Simulation summary

When Ag2CdSiS2Se2 (C2) (-0.8% uniaxial strain along [010]) is calculated with DFT-PBEsol, the average electron effective mass is 0.12 m_0.
When α-tetrathiafulvalene (C6H4S4) is calculated with optB88-vdW (remark: doubtful), the average electron effective mass is 1.42 m_0.
We ran r2SCAN+D3(BJ) on CuC2N3 (Cmcm) (-1% uniaxial strain along [001]) (remark: doubtful: it relaxed to a cell whose proportions differ from the given one's by over 8%) and found that its average electron effective mass is 0.37 m_0.
When magnesium selenide (R-3m) is calculated with rev-vdW-DF2, the average electron effective mass is 0.23 m_0.
When YScIn2N4 (R3m) (+3% biaxial strain in the (0001) plane) is calculated with DFT-PBEsol, the average electron effective mass is 0.21 m_0.
We ran PBEsol+SOC on LuBr3 (P63/m) and found that its average electron effective mass is 0.97 m_0.
We ran DFT-r2SCAN on CrBrI2 (Amm2) (remark: not the ground state; doubtful) and found that its average electron effective mass is 0.75 m_0.
We ran DFT (LDA) on As2S3 (Pnma) (on the lattice of As2Se3) and found that its average electron effective mass is 0.36 m_0.
We ran DFT-r2SCAN on SnCdMg2O4 (Imm2) (remark: doubtful) and found that its average electron effective mass is 0.86 m_0.
We ran r2SCAN+D3(BJ) on C8H8N2O2 (C2/c) (at 3 GPa) and found that its average electron effective mass is 1.51 m_0.
Experimentally, Ar (solid, Fm-3m) at ambient pressure has an electron mass of 0.5 m_e (from Wannier series of Xe impurity, impurity exciton spectra). We ran HSE06+D3 on hexagonal close-packed argon (at 4 GPa) and found that its average electron effective mass is 0.48 m_0.
We ran DFT-r2SCAN on SnAg2MgS4 (P-42m) and found that its average electron effective mass is 0.20 m_0.
We ran WC on Ca2Ge3O8 (C2/m) and found that its average electron effective mass is 0.37 m_0.
When C6H12Cl2HgN4S3 (P-1) is calculated with r2SCAN+D3(BJ), the average electron effective mass is 1.90 m_0.
When Y3NbO7 (Pnma) is calculated with DFT-r2SCAN (remark: doubtful), the average electron effective mass is 2.03 m_0.
When Au3RbS2 (C2/m) is calculated with DFT-r2SCAN, the average electron effective mass is 0.37 m_0.